DFT results

Calculations on a single Ge-for-B substitution adjacent to adsorbed atomic hydrogen in a monolayer of hexagonal BN in vacuum with rev-vdW-DF2 (remark: such values missed their lab check) yield a transition level ε(+/0) measured from the VBM of -0.83 eV, a position of the +1/0 defect transition level relative to E<sub>vac</sub> of -6.80 eV, a transition level ε(0/-) measured from the VBM of 4.59 eV and a position of the 0/-1 defect transition level relative to E<sub>vac</sub> of -1.39 eV.

With r²SCAN, we obtain for an In atom (neighbours O at 2.09, 2.15, 2.17 and 2.24 Å; H at 1.90 Å; nearest metal In at 3.21 Å; 1.9 Å from the defect) at an O vacancy holding one H (charge -1; as H on metal; the missing O was bonded to 4 In; nearest metals In at 2.1 Å, In at 2.3 Å, In at 2.3 Å, In at 2.6 Å and Ga at 3.1 Å) in a-In-Ga-O (cation ratio In:Ga = 1:1) (remark: not checked against measurements; a learned potential made the glass; it may ionize in a larger cell; metals trap two of the electrons, and in HSE06 such forms are almost never as stable as charge +1; without the cell's charged background, about 0.2 eV higher per unit of positive charge; with the core hole its sign may differ) an In 1s XPS binding energy shift (initial-state approximation) referenced to the mean of all In sites in the defect-free film of 0.22 eV and an initial-state indium 1s core-electron binding energy minus that of the same atom without the defect of 0.17 eV.